Calculated properties

r2SCAN+rVV10 predicts that In2 Sb1 Sn1 Te4 [No. 10] has a formation energy of -0.26 eV/atom.
DFT (r2SCAN) predicts that As4 Ca2 Fe1 Ni3 [No. 115] has a formation energy of -0.68 eV/atom.
DFT (r2SCAN) predicts that FeRhPdCu [F-43m] has a formation energy of -0.14 eV/atom.
DFT (r2SCAN) predicts that Mo1 W2 [No. 69] has a formation energy of 0.00 eV/atom.
r2SCAN+U gives Mn2 O12 P3 [No. 148] a formation energy of -2.07 eV/atom.
DFT (r2SCAN) gives Ca4 Pt4 Si3 [No. 15] a formation energy of -1.09 eV/atom.
r2SCAN+U gives Ca1 Fe1 Mg14 O16 [No. 123] a formation energy of -2.92 eV/atom.
DFT (r2SCAN) gives Mg8RuPt2 [Immm] a formation energy of -0.42 eV/atom.
DFT (r2SCAN) predicts that Ga1 Ge1 Pt2 [No. 59] has a formation energy of -0.58 eV/atom.
DFT (r2SCAN) predicts that In1 Ru2 Sc3 [No. 123] has a formation energy of -0.64 eV/atom.
DFT (r2SCAN) predicts that Sc2Zr4Ti [R3m] has a formation energy of 0.06 eV/atom.
DFT (r2SCAN) gives F9 Pa2 [No. 217] a formation energy of -4.13 eV/atom.
r2SCAN+U predicts that F7 O5 V4 [No. 1] has a formation energy of -2.77 eV/atom.
DFT (r2SCAN) predicts that Cs3 Eu1 O6 Sb2 [No. 164] has a formation energy of -1.99 eV/atom.
DFT (r2SCAN) gives Zr5B6 [Cmmm] a formation energy of -0.82 eV/atom.
r2SCAN+rVV10 gives Cs2 Ni1 S4 Ta1 [No. 70] a formation energy of -1.28 eV/atom.
DFT (r2SCAN) gives Fr2TiTe3O12 [R-3m] a formation energy of -1.69 eV/atom.
DFT (r2SCAN) gives Ag1 Ni6 Sc12 [No. 204] a formation energy of -0.31 eV/atom.
DFT (r2SCAN) predicts that Fe1 Pd1 Si1 [No. 129] has a formation energy of -0.37 eV/atom.
DFT (r2SCAN) gives As2 Ba2 Cd1 F2 Zn1 [No. 115] a formation energy of -2.09 eV/atom.
DFT (r2SCAN) predicts that Ca3 Ni1 Pt8 [No. 166] has a formation energy of -0.76 eV/atom.
DFT (r2SCAN) gives K3 O6 Rh1 Y2 [No. 12] a formation energy of -2.38 eV/atom.
r2SCAN+U predicts that SrAlCr2O8 [Cm] has a formation energy of -2.37 eV/atom.
DFT (r2SCAN) gives Hf4 N8 Nb1 Sc3 [No. 166] a formation energy of -1.97 eV/atom.